Simulation summary

wurtzite aluminum nitride [P63mc], point defect N(Al), M_tot = 2 μ_B at q = -2, M_tot = 1 μ_B at q = -3, metastable state at q = -3 by r2SCAN (remark: such values missed their lab check) => reorganisation energy λ for q = -2, starting at the q = -3 equilibrium geometry 1.07 eV, Huang-Rhys parameter for charge state -2, from the relaxed geometry of charge state -3 29, ħΩ (charge -2, -2/-3 configuration coordinate) 32 meV, reorganisation energy λ for q = -3, starting at the q = -2 equilibrium geometry 1.52 eV, Huang-Rhys parameter for charge state -3, from the relaxed geometry of charge state -2 21, ħΩ (charge -3, -2/-3 configuration coordinate) 67 meV
β-silicon nitride, point defect Ta(Si), net spin moment: 0 μB for charge +1, 1 μB for charge 0 by HISS (remark: such values missed their lab check) => reorganisation energy λ for q = +1, starting at the q = 0 equilibrium geometry 0.80 eV, Huang-Rhys parameter for charge state +1, from the relaxed geometry of charge state 0 16, ħΩ (charge +1, +1/0 configuration coordinate) 42 meV, reorganisation energy λ for q = 0, starting at the q = +1 equilibrium geometry 0.77 eV, Huang-Rhys parameter for charge state 0, from the relaxed geometry of charge state +1 16, ħΩ (charge 0, +1/0 configuration coordinate) 40 meV
alpha-quartz silica, H(i)-Ga(Si), M_tot = 1 μ_B at q = -1, M_tot = 0 μ_B at q = -2, metastable state at q = -2 by DD-r2SCAN (remark: it has rearranged away from the named sites; one charge is never the lowest (negative U); the pair isn't bound at some charges; such values missed their lab check) => reorganisation energy λ for q = -1, starting at the q = -2 equilibrium geometry 2.54 eV, Huang-Rhys parameter for charge state -1, from the relaxed geometry of charge state -2 110, ħΩ (charge -1, -1/-2 configuration coordinate) 21 meV, reorganisation energy λ for q = -2, starting at the q = -1 equilibrium geometry 2.06 eV, Huang-Rhys parameter for charge state -2, from the relaxed geometry of charge state -1 62, ħΩ (charge -2, -1/-2 configuration coordinate) 29 meV
monoclinic HfO2 [P21/c], interstitial B, net spin 0 μB at charge +3 and 1 μB at charge +2, in a metastable form at charge +3 by DD-r2SCAN (remark: one charge is never the lowest (negative U); such values missed their lab check) => reorganisation energy λ for q = +3, starting at the q = +2 equilibrium geometry 2.19 eV, Huang-Rhys parameter for charge state +3, from the relaxed geometry of charge state +2 55, ħΩ (charge +3, +3/+2 configuration coordinate) 37 meV, ħΩ (charge +2, +3/+2 configuration coordinate) 45 meV
sinoite (disilicon dinitride oxide), point defect V(O), net spin moment: 1 μB for charge +1, 0 μB for charge 0 by DD-r2SCAN (remark: one charge is never the lowest (negative U); such values missed their lab check) => reorganisation energy λ for q = +1, starting at the q = 0 equilibrium geometry 1.57 eV, Huang-Rhys parameter for charge state +1, from the relaxed geometry of charge state 0 41, ħΩ (charge +1, +1/0 configuration coordinate) 34 meV, reorganisation energy λ for q = 0, starting at the q = +1 equilibrium geometry 1.97 eV, Huang-Rhys parameter for charge state 0, from the relaxed geometry of charge state +1 39, ħΩ (charge 0, +1/0 configuration coordinate) 46 meV
orthorhombic germanium selenide, point defect Ti(Ge) by r2SCAN+rVV10 with HSE06 band edges (remark: unreliable, as a larger cell changes the relaxation energy greatly; this method missed its lab check on levels) => Franck-Condon shift d_FC for capture of an electron by a center of charge +1 0.15 eV, ⟨ħω⟩ (e⁻ capture, initial q = +1) 19 meV
4H-silicon carbide [P63mc], V(Si)-P(C), on the hexagonal site of Si and the quasi-cubic site of C, magnetic moment 0 μB at charge -1 and 1 μB at charge -2, metastable configuration at charge -2 by r2SCAN (remark: the same atoms are lower as another defect; such values missed their lab check) => reorganisation energy λ for q = -1, starting at the q = -2 equilibrium geometry 0.42 eV, Huang-Rhys parameter for charge state -1, from the relaxed geometry of charge state -2 12, ħΩ (charge -1, -1/-2 configuration coordinate) 30 meV, reorganisation energy λ for q = -2, starting at the q = -1 equilibrium geometry 0.47 eV, Huang-Rhys parameter for charge state -2, from the relaxed geometry of charge state -1 12, ħΩ (charge -2, -1/-2 configuration coordinate) 34 meV
hexagonal gallium nitride, point defect V(Ga), net spin moment: 2 μB for charge -1, 1 μB for charge -2 by DD-r2SCAN (remark: such values missed their lab check) => reorganisation energy λ for q = -1, starting at the q = -2 equilibrium geometry 0.58 eV, Huang-Rhys parameter for charge state -1, from the relaxed geometry of charge state -2 13, ħΩ (charge -1, -1/-2 configuration coordinate) 37 meV, reorganisation energy λ for q = -2, starting at the q = -1 equilibrium geometry 0.64 eV, Huang-Rhys parameter for charge state -2, from the relaxed geometry of charge state -1 14, ħΩ (charge -2, -1/-2 configuration coordinate) 40 meV
alpha-alumina [R-3c], point defect Rh(i), net spin moment: 1 μB for charge 0, 0 μB for charge -1 by HISS (remark: such values missed their lab check) => reorganisation energy λ for q = 0, starting at the q = -1 equilibrium geometry 2.18 eV, reorganisation energy λ for q = -1, starting at the q = 0 equilibrium geometry 1.94 eV
IGZO [P2/m], point defect N(i), ordered cation arrangement, net magnetization 2 μB (q = +1), 1 μB (q = 0), local-minimum rather than ground-state structure for q = +1 by r2SCAN (remark: one charge is never the lowest (negative U); such values missed their lab check) => reorganisation energy λ for q = +1, starting at the q = 0 equilibrium geometry 1.01 eV, Huang-Rhys parameter for charge state +1, from the relaxed geometry of charge state 0 30, ħΩ (charge +1, +1/0 configuration coordinate) 28 meV, reorganisation energy λ for q = 0, starting at the q = +1 equilibrium geometry 1.23 eV, Huang-Rhys parameter for charge state 0, from the relaxed geometry of charge state +1 35, ħΩ (charge 0, +1/0 configuration coordinate) 31 meV
monoclinic zirconia [P21/c], point defect Si(Zr), M_tot = 0 μ_B at q = 0, M_tot = 1 μ_B at q = -1, metastable state at q = -1 by HSE06 (remark: such values missed their lab check) => reorganisation energy λ for q = 0, starting at the q = -1 equilibrium geometry 0.88 eV, Huang-Rhys parameter for charge state 0, from the relaxed geometry of charge state -1 19, ħΩ (charge 0, 0/-1 configuration coordinate) 38 meV, ħΩ (charge -1, 0/-1 configuration coordinate) 36 meV
molybdenite (molybdenum disulfide) [P63/mmc], point defect V(Mo), net spin moment: 1 μB for charge -1, 0 μB for charge -2 by HISS (remark: the spin is unsure; an unsure charge correction; such values missed their lab check) => reorganisation energy λ for q = -1, starting at the q = -2 equilibrium geometry 0.03 eV, Huang-Rhys parameter for charge state -1, from the relaxed geometry of charge state -2 0.99, ħΩ (charge -1, -1/-2 configuration coordinate) 27 meV, reorganisation energy λ for q = -2, starting at the q = -1 equilibrium geometry 0.02 eV, Huang-Rhys parameter for charge state -2, from the relaxed geometry of charge state -1 0.90, ħΩ (charge -2, -1/-2 configuration coordinate) 25 meV
hexagonal lanthanum oxide [P-3m1], point defect V(O), oxygen site having 4 lanthanum neighbours, mean distance 2.39 Å, excess of spin-up over spin-down worth 0 μB at charge +2 and 1 μB at charge +1, charge +1 relaxed to a metastable form by r2SCAN (remark: such values missed their lab check) => reorganisation energy λ for q = +2, starting at the q = +1 equilibrium geometry 0.99 eV, Huang-Rhys parameter for charge state +2, from the relaxed geometry of charge state +1 36, ħΩ (charge +2, +2/+1 configuration coordinate) 22 meV, reorganisation energy λ for q = +1, starting at the q = +2 equilibrium geometry 1.01 eV, Huang-Rhys parameter for charge state +1, from the relaxed geometry of charge state +2 36, ħΩ (charge +1, +2/+1 configuration coordinate) 22 meV
diamond cubic Si [Fd-3m], vacancy of Si next to interstitial O, net spin 1 μB at charge +1 and 0 μB at charge 0 by HSE06 (remark: a lower electronic state was found; from an extrapolated curve; such values missed their lab check) => reorganisation energy λ for q = +1, starting at the q = 0 equilibrium geometry 0.66 eV
zinc-blende InP [F-43m], Ga on P's site, net spin 3 μB at charge +1 and 2 μB at charge 0 by HISS (remark: the same atoms are lower as another defect; the spin is unsure; such values missed their lab check) => reorganisation energy λ for q = +1, starting at the q = 0 equilibrium geometry 0.29 eV, Huang-Rhys parameter for charge state +1, from the relaxed geometry of charge state 0 20, ħΩ (charge +1, +1/0 configuration coordinate) 14 meV, reorganisation energy λ for q = 0, starting at the q = +1 equilibrium geometry 0.34 eV, Huang-Rhys parameter for charge state 0, from the relaxed geometry of charge state +1 19, ħΩ (charge 0, +1/0 configuration coordinate) 17 meV
2H-molybdenum ditelluride, point defect Sb(Mo) by HSE06 (remark: unreliable, as a larger cell changes the relaxation energy greatly; this method missed its lab check on levels) => Franck-Condon shift d_FC for capture of an electron by a center of charge 0 0.06 eV